First-principles data

Cd1 Mg4 O6 Zn1 (space group P-3m1, #164) | HSE06 hybrid DFT | calculated direct band gap 3.861 eV
Ir2 Mg1 Mo1 (space group P4/mmm, #123) | PET-OMat-S (machine-learned potential) | bulk modulus B 198 GPa
Mo1 P3 Ta1 Ti1 (space group R3, #146) | TM | calculated Eg 0.0 eV
Ag1 In1 (space group P63/mmc, #194) | r2SCAN meta-GGA | ΔEf 0.0 eV atom⁻¹
Al1 In3 N3 P1 (space group P3m1, #156) | PET-OMat-S (machine-learned potential) | average volume per atom 17 Å³ per atom
Al3 Cu1 Ti4 (space group P3m1, #156) | EAM (force field) (remark: without LO-TO splitting) | highest phonon wavenumber at q = 0 (without LO–TO splitting) 283 cm-1
Bi1 F6 K2 Rb1 (space group R3, #146) | r2SCAN meta-GGA | lattice constant a 6.645 Å | c 16.21 Å | ρ_calc 3.911 g/cm³ | mean NN distance 2.383 Å | smallest first-neighbour distance of potassium 2.601 Å | longest K bond length in the first coordination shell 2.724 Å
P2 S2 Se1 (space group Immm, #71) | mBEEF | calculated Eg 0.0 eV
Mo1 Ta2 W3 (space group Amm2, #38) | EAM (force field) | arithmetic mean of the Voigt and Reuss shear moduli 115.6 GPa | E_VRH 301.1 GPa | highest phonon frequency at q = 0 for the cell used in the calculation 229.3 cm-1 | W5Mo–Ta5Mo mixing energy (Cmmm endmembers as reference) 0.468 meV atom⁻¹ | polycrystalline Poisson's ratio ν (Hill average) 0.302 | vL (polycrystal) 4.904 km s⁻¹
Cu1 Ru4 Ta3 (space group Pmmm, #47) | DFT (PBEsol) | ΔEf -0.3 eV atom⁻¹
BeHgS2 (space group P-4m2), -2.25% uniaxial strain along [001] | vdW-DF3-opt2 | calculated Eg 1.1 eV
Al5 Au1 La1 (space group P4/mmm, #123) | PET-OMAD-S (machine-learned potential) | single-crystal elastic constant C44 42.30 GPa | polycrystalline Poisson's ratio ν (Hill average) 0.278 | vL (polycrystal) 4.941 km s⁻¹ | speed of sound (shear waves, polycrystal) 2.741 km s⁻¹ | Debye temperature from elastic wave velocities 337.7 K
Al1 As1 Ga4 N4 (space group I-4m2, #119), at 20 GPa | r2SCAN-L | calculated Eg 0.0 eV
hexagonal ZnTe (space group P63mc, #186), -1.2% biaxial strain in the (10-10) plane | r2SCAN meta-GGA | total (electronic + ionic) dielectric constant 10 [experiment: unstrained ZnTe (zincblende, F-43m): static permittivity 10.4]
Ag2 Cu1 Sb1 Te4 (space group I-42m, #121), +2% uniaxial strain along [100] | DFT (PBEsol) | density of electronic states g(E) within roughly 0.2 eV on either side of the Fermi level 0.444 states/eV per atom | E_strain 0.882 meV atom⁻¹ | tension-positive uniaxial stress 0.478 GPa
C2 Ta3 (space group R-3c, #167) | r2SCAN meta-GGA | density of electronic states g(E) within roughly 0.2 eV on either side of the Fermi level 0.448 states/eV per atom